compound	system	method	remark	nuclear quadrupole coupling constant C_Q of ⁷¹Ga [MHz]	η (EFG)
non-crystalline InGaZnO$_4$ formed by cooling at 270 kelvin per picosecond	Ga atom (bonded to 5 O; 3.83 Å from the defect) at an O vacancy (charge 0; the missing O was bonded to 1 In, 2 Ga and 1 Zn; nearest metals In at 1.2 Å, Ga at 1.7 Å, Ga at 2.3 Å, Zn at 2.6 Å and In at 3.6 Å)	r²SCAN	such values missed their lab check; a learned potential made the glass	14.8	0.88